Simulation summary

Crystal	Symmetry	Method	Result
AcHO	P4/nmm	r²SCAN	density 7.73 g/cm³; energy above competing phases 6 meV/atom; cohesive energy 5.26 eV/atom
MoTiC2	R-3m	r²SCAN	density 6.85 g/cm³; energy above competing phases 109 meV/atom; cohesive energy 6.91 eV/atom; states at Fermi level 0.31 per eV per atom